Computed values

When the etch step (*Si)2Si(OH)2 + H2O(g) → (*Si)Si(OH)3 + *SiH (H2O breaking the Si-Si back bond; once the site has reacted with 1 H2O) on Si(111) with a monolayer of H (one on each outermost Si atom) (A_cell = 1.15 nm²) is calculated with HSE06-D3(BJ)//r2SCAN+rVV10 (remark: its k-points omit Γ, so the gap may be too wide), the calculated electronic band gap of the thin slab prior to the step, with surface states included is 1.91 eV, the highest occupied level of the slab relative to the vacuum level before reaction is -5.24 eV, the energy of the lowest unoccupied state of the initial slab, referenced to vacuum is -3.33 eV, the calculated energy gap E_g of the thin slab with its surface states at the transition state is 1.58 eV and the calculated HOMO–LUMO gap of the thin slab with the reaction products adsorbed, including surface states is 1.93 eV.

We ran HSE06-D3(BJ)//r2SCAN+rVV10 on the etch step (*O)SiF3 + HF(g) + H2O(g) → *OH + H2O(g) + SiF4(g) (HF breaking the last Si-O back bond, with H2O as the proton's relay; once the site has reacted with 1 HF) on α-quartz SiO2(0001) with 9.7 F per nm² (1.44 nm² cell) (remark: one edge is a state of the slab's back; the saddle covers only a later part of the step) and found that its calculated energy gap E_g of the thin slab with its surface states at the transition state is 7.26 eV.

When the etch step (*N)2(*NH)Si(NH2) + H2O(g) → (*N)2Si(NH2)(OH) + *NH2 (H2O breaking the Si-N back bond (to *NH)) on amorphous Si3N4 with 4.3 NH2 and 4.3 NH per nm² (at the Si that starts bonded to N at 1.71, N at 1.71, N at 1.81 and N at 1.85 Å, whose 1.71 Å bond breaks, 1.16 nm² cell) is calculated with HSE06-D3(BJ)//r2SCAN+rVV10 (remark: one patch of a glass that a learned potential made; one site of one small amorphous model; the surface is metastable, as it has a lower form), the calculated electronic band gap of the thin slab prior to the step, with surface states included is 4.34 eV, the highest occupied level of the slab relative to the vacuum level before reaction is -5.17 eV and the energy of the lowest unoccupied state of the initial slab, referenced to vacuum is -0.83 eV.

When the etch step (*Si)2(*SiH)Ge(OH) + H2O(g) → (*Si)2Ge(OH)2 + *SiH2 (H2O breaking the Ge-Si dimer bond) on H/Si0.5Ge0.5(100)-(2×1) at a coverage of one H on each dimer atom (site: Ge, initial bonds: O 1.81 Å, Si 2.40 Å, Si 2.42 Å, Si 2.46 Å, bond broken: 2.46 Å, cell area: 1.22 nm²) is calculated with HSE06-D3(BJ)//r2SCAN+rVV10 (remark: its k-points omit Γ, so the gap may be too wide; one random arrangement of the alloy), the calculated electronic band gap of the thin slab prior to the step, with surface states included is 2.05 eV, the highest occupied level of the slab relative to the vacuum level before reaction is -5.31 eV, the energy of the lowest unoccupied state of the initial slab, referenced to vacuum is -3.26 eV, the calculated energy gap E_g of the thin slab with its surface states at the transition state is 2.02 eV and the calculated HOMO–LUMO gap of the thin slab with the reaction products adsorbed, including surface states is 2.09 eV.